Formula & Space group & Method & Result & experimental value \\
\hline
YRhSi & P4/nmm & r2SCAN meta-GGA & theoretical density 6.48 g/cm3; energy relative to competing phases 43 meV/atom; cohesive energy (E_coh) 5.81 eV atom⁻¹; DOS at EF 0.42 per eV per atom & - \\
BaIBr & Pnma & r²SCAN+rVV10 & theoretical density 5.16 g/cm3; energy relative to competing phases -46 meV/atom; cohesive energy (E_coh) 4.09 eV atom⁻¹ & BaIBr (Pnma): density 5.2 g/cm³ (single crystal, Eu-doped) \\